Computed values

With r2SCAN, we obtain for In3Ti13 (space group Amm2, orthorhombic) a magnetisation of 0.059 T and a spin polarisation at Fermi level of 9 %.
With r2SCAN, we obtain for GaAg2GeS4 (space group I-4, tetragonal) a magnetisation of 0.057 T and a spin polarisation at Fermi level of 35 %.
With r2SCAN, we obtain for La4FeAg (space group C2/c) a magnetisation of 0.057 T and a spin polarisation at Fermi level of 2 %.
With r2SCAN, we obtain for Ta3URb2O12 (space group R-3m, rhombohedral) a magnetisation of 0.028 T and a spin polarisation at Fermi level of -39 %.
Calculations on Zn20Rh2U (space group Fd-3m, cubic) with r2SCAN yield a magnetisation of 0.088 T and a spin polarisation at Fermi level of 21 %.
Calculations on NiZnCuF6 (space group P4_2nm, tetragonal) with r2SCAN+U yield a magnetisation of 0.12 T.
Calculations on InCrBF6 (space group P1, triclinic) with r2SCAN+U yield a magnetisation of 0.32 T.
With r2SCAN, we obtain for BiCeNa2S4 (space group P2/m, monoclinic) a magnetisation of 0.060 T.